Computed values

## hexagonal SrPd3Tl2 [P6mm]
phonons alone in r²SCAN, at 300 K results
mean free path of conduction electrons at 300 K with the r2SCAN meta-GGA: 22.4 nm

## NiAs-type PtSb [P6_3/mmc]
phonons alone in r²SCAN, at 300 K results
mean free path of conduction electrons at 300 K with the r2SCAN meta-GGA: 6.6 nm

## hexagonal ScTiB4 [P6/mmm]
phonons alone in r²SCAN, at 300 K results
mean free path of conduction electrons at 300 K with the r2SCAN meta-GGA: 17.3 nm

## hexagonal ZrBe2H [P-6m2]
phonons alone in r²SCAN, at 300 K results
mean free path of conduction electrons at 300 K with the r2SCAN meta-GGA: 9.0 nm

## C49 HfSi2 [Cmcm]
phonons alone in r²SCAN, at 300 K results
mean free path of conduction electrons at 300 K with the r2SCAN meta-GGA: 14.2 nm

## orthorhombic BaPtZn2 [Cmcm]
phonons alone in r²SCAN, at 300 K results
mean free path of conduction electrons at 300 K with the r2SCAN meta-GGA: 6.4 nm

## orthorhombic ScNiAl4 [Cmcm]
phonons alone in r²SCAN, at 300 K results
mean free path of conduction electrons at 300 K with the r2SCAN meta-GGA: 10.2 nm

## tetragonal ZrIn2 [I4_1/amd]
phonons alone in r²SCAN, at 300 K results
mean free path of conduction electrons at 300 K with the r2SCAN meta-GGA: 10.7 nm

## PtHg4 [Im-3m]
phonons alone in r²SCAN, at 300 K results
mean free path of conduction electrons at 300 K with the r2SCAN meta-GGA: 18.1 nm

## Ni2Po2Br [R-3m]
phonons alone in r²SCAN, at 300 K results
mean free path of conduction electrons at 300 K with the r2SCAN meta-GGA: 7.9 nm

## trigonal MgAl2Si2 [P-3m1]
phonons alone in r²SCAN, at 300 K results
mean free path of conduction electrons at 300 K with the r2SCAN meta-GGA: 12.0 nm

## cubic LiPdTe [F-43m]
phonons alone in r²SCAN, at 300 K results
mean free path of conduction electrons at 300 K with the r2SCAN meta-GGA: 6.2 nm

## Ra2Pd2Cd [Immm]
phonons alone in r²SCAN, at 300 K results
mean free path of conduction electrons at 300 K with the r2SCAN meta-GGA: 3.6 nm

## tetragonal BaIr2BP [P4/nmm]
phonons alone in r²SCAN, at 300 K results
mean free path of conduction electrons at 300 K with the r2SCAN meta-GGA: 3.9 nm

## LiIr [P63/mmc]
phonons alone in r²SCAN, at 300 K results
mean free path of conduction electrons at 300 K with the r2SCAN meta-GGA: 7.9 nm

## orthorhombic NbTc2Ge [Cmcm]
phonons alone in r²SCAN, at 300 K results
mean free path of conduction electrons at 300 K with the r2SCAN meta-GGA: 4.5 nm

## rhombohedral PtAlO2 [R-3m]
phonons alone in r²SCAN, at 300 K results
mean free path of conduction electrons at 300 K with the r2SCAN meta-GGA: 44.8 nm

## Y2Ni2In [Cmmm]
phonons alone in r²SCAN, at 300 K results
mean free path of conduction electrons at 300 K with the r2SCAN meta-GGA: 8.6 nm

## hexagonal BaAuSi [P-6m2]
phonons alone in r²SCAN, at 300 K results
mean free path of conduction electrons at 300 K with the r2SCAN meta-GGA: 4.6 nm

## CsK2 [P63/mmc]
phonons alone in r²SCAN, at 300 K results
mean free path of conduction electrons at 300 K with the r2SCAN meta-GGA: 27.7 nm

## Zr2Si3Te [Cmcm]
phonons alone in r²SCAN, at 300 K results
mean free path of conduction electrons at 300 K with the r2SCAN meta-GGA: 11.8 nm

## NiBeAs [F-43m]
phonons alone in r²SCAN, at 300 K results
mean free path of conduction electrons at 300 K with the r2SCAN meta-GGA: 5.1 nm

## trigonal TaNbC [P3m1]
phonons alone in r²SCAN, at 300 K results
mean free path of conduction electrons at 300 K with the r2SCAN meta-GGA: 14.9 nm

## Mg6IrGe2H6 [I4/mmm]
phonons alone in r²SCAN, at 300 K results
mean free path of conduction electrons at 300 K with the r2SCAN meta-GGA: 9.7 nm

## half-Heusler ZrRuSb
phonons alone in r²SCAN, at 300 K results
mean free path of conduction electrons at 300 K with the r2SCAN meta-GGA: 1.7 nm

## LiPt2Zn [P4/mmm]
phonons alone in r²SCAN, at 300 K results
mean free path of conduction electrons at 300 K with the r2SCAN meta-GGA: 32.0 nm

## LaMg2Sb2 [P-3m1]
phonons alone in r²SCAN, at 300 K results
mean free path of conduction electrons at 300 K with the r2SCAN meta-GGA: 4.2 nm

## hexagonal Li2CuAs [P6_3/mmc]
phonons alone in r²SCAN, at 300 K results
mean free path of conduction electrons at 300 K with the r2SCAN meta-GGA: 18.2 nm

## tetragonal NbGeAs [P4/nmm]
phonons alone in r²SCAN, at 300 K results
mean free path of conduction electrons at 300 K with the r2SCAN meta-GGA: 5.9 nm

## orthorhombic SrMg4Zn [Cmcm]
phonons alone in r²SCAN, at 300 K results
mean free path of conduction electrons at 300 K with the r2SCAN meta-GGA: 16.8 nm

## hexagonal SrNiP [P6_3/mmc]
phonons alone in r²SCAN, at 300 K results
mean free path of conduction electrons at 300 K with the r2SCAN meta-GGA: 8.1 nm

## rhombohedral V2IrBe3 [R-3m]
phonons alone in r²SCAN, at 300 K results
mean free path of conduction electrons at 300 K with the r2SCAN meta-GGA: 3.3 nm